## Al2TeSe [C2]
AM05 results
remark: doubtful: it includes the strain energy of another functional's geometry
energy of mixing from AlTe and AlSe in the Fm-3m structure: 19.01 meV/atom